Computed values

formula  symmetry  theory  volume per atom [Å^3/atom]
hexagonal ordered Ge$_{0.5}$Si$_{0.5}$  P$\bar{6}$m2, no. 187  r2SCAN meta-GGA  21.4